Simulation summary

amorphous InGaZnO4, Ga atom (bonded to 4 O; 3.47 Å from the defect) at an O vacancy (charge +2; the missing O was bonded to 1 In and 3 Zn; nearest metals Zn at 2.0 Å, Zn at 2.1 Å, In at 2.3 Å, Zn at 2.6 Å and In at 3.2 Å) by HSE06 on r²SCAN geometries (remark: such values missed their lab check; a learned potential made the glass) → ⁷¹Ga QCC (C_Q) 14.4 MHz